{"formula": "TlWCl5", "sg": "C2/m", "xc": "r2SCAN", "calculated least direct gap [eV]": 0.63}
{"formula": "MgV2O4", "sg": "I41/amd", "xc": "r2SCAN", "net moment [μB/atom]": 0.00}
{"formula": "Ba2HgCdTe4", "sg": "I-42m", "xc": "HSE06", "calculated least direct gap [eV]": 1.78, "density [g/cm³]": 6.79, "energy above competing phases [meV/atom]": 68}
{"formula": "CsSbAsF7", "sg": "P21", "xc": "r²SCAN+D3", "volume [Å³/atom]": 18.9}